Calculated properties

With mBJ, we obtain for Sb substituting for Ge (site 2 of 2) in CdGeAs2 (Aem2) (12.5% Sb) a theoretical energy gap between occupied and unoccupied states of 0.000 eV.
Calculations on the (110) surface plane of chalcopyrite ZnSiAs2 (I-42d, no. 122) (7.9 Å film) with GGA-PBEsol yield a conduction band minimum below the vacuum level of 4.6 eV.
With PET-MAD-S 1.6 (machine-learned potential), we obtain for Zr2Sn2GeC3 (Cmm2) an enthalpy of formation of 0.3 eV/atom.
With GGA-PBE, we obtain for ordered Si0.125Ge0.875 (R3, no. 146) a D(E) averaged from about 0.4 eV below to about 0.4 eV above EF of 0.137 states/eV per atom and a mixing enthalpy (reference states: Ge and Si, both in space group R-3) of 12.34 meV per atom.
Calculations on ScTaO4 (I41md, no. 109) with SCAN yield a hole conductivity effective mass (directional harmonic mean) of 2.232 mₑ.
With vdW-DF-cx, we obtain for Mn3Ir (P63/mmc, no. 194) a D(E) averaged from about 0.2 eV below to about 0.2 eV above EF of 1.080 states/eV per atom.
Calculations on the neutral point defect Vac_Al in ordered Sc0.25Ga0.5Al0.25N (P-42m, no. 111) (32-atom cell) with GGA-PBE yield a mean outward NN displacement Δr around the defect of 0.330 Å and a maximum host-atom displacement of 0.349 Å.
With GGA-PBE, we obtain for the (10-11) surface of Cu2Al3 (R-3m) (9.8 Å film) (remark: doubtful) a D(E) averaged from about 0.2 eV below to about 0.2 eV above EF of 0.309 states/eV per atom.
With GGA-PBE, we obtain for the point defect Mo_In in InGaO3 (R3c, no. 161) (25% Mo) a net spin magnetic moment per cell of 2.951 μ_B and a maximum site-projected spin moment of 2.277 μ_B.
With HSE06@PBE, we obtain for the (110) surface plane of ZrSnS4 (Imma, no. 74) (10.2 Å film) a theoretical bandgap energy of 2.0 eV.
Calculations on ordered Al0.5In0.25Ga0.25Te0.375Se0.625 (Pm, no. 6) with MACE-MPA-0+D3(BJ) (machine-learned potential) yield a cell volume per atom of 28 A^3/atom.
Calculations on the neutral point defect Cu_i in HfSn2Se6 (C2/m, no. 12) (27-atom cell, from the pure elements) with GGA-PBE (remark: doubtful: it includes the strain energy of another functional's geometry) yield a defect formation energy of 0.5 eV.
Calculations on the point defect Pb_In in body-centered tetragonal In (1 in 27) with LDA (remark: doubtful: it includes the strain energy of another functional's geometry) yield a ΔE_sub of 0.0 eV.
With GGA-PBE, we obtain for KAg3Se2 (C2/m, no. 12) a mean nearest-neighbour (NN) distance of silver for a coordination number of 9 of 2.956 Å.
With LDA, we obtain for a freestanding sheet of IrRhAs2I2 (remark: doubtful) an E_vac − EF of 4.8 eV.
Calculations on the neutral point defect P_As (site 1 of 2) in ordered AlP0.4As0.6 (Imm2, no. 44) (30-atom cell) with GGA-PBEsol yield a mean outward NN displacement Δr around the defect of -0.063 Å and a maximum host-atom displacement of 0.064 Å.
Calculations on Ta3CN2 (Amm2, no. 38) with GGA-PBE yield a cell volume per atom of 12 A^3/atom.
In experiments on unstrained TiO2 (rutile, P42/mnm), the band gap is 3.02 eV (direct). Calculations on rutile TiO2 (P42/mnm) (under +1.2% of biaxial strain in the (001) plane) with r²SCAN yield a theoretical largest energy gap near the Fermi level of 2.211 eV and a theoretical energy gap between occupied and unoccupied states of 2.211 eV.
Calculations on Co4CuAg3 (P-6m2, no. 187) with LDA yield an enthalpy of formation of 0.4 eV/atom.
With GGA-PBE, we obtain for TaSiC2 (P3m1, no. 156) an a of 3.216 Å and a unit-cell parameter c of 16.65 Å.
Calculations on Pb3SSeTe (P3m1, no. 156) with SCAN yield a theoretical largest energy gap near the Fermi level of 0.752 eV and a theoretical energy gap between occupied and unoccupied states of 0.752 eV.
Calculations on the point defect Sn_Al (next to 4 Ag, 1 Cu and 1 Ni) in NiAg2Cu2Al5 (Cm, no. 8) (1 in 15) with GGA-PBEsol yield a ΔE_sub of 0.7 eV.
When MoN (phase not stated) is measured, the work function is 5.33 eV (capacitor top electrode material). With r²SCAN, we obtain for the (11-20) surface of WC-type MoN (P-6m2) (7.1 Å film) an E_vac − EF of 4.3 eV.
With SevenNet-0 (machine-learned potential), we obtain for the (100) surface plane of Hf5NbN6 (C2/m, no. 12) (9.5 Å film) a surface energy of 2.2 J/m2.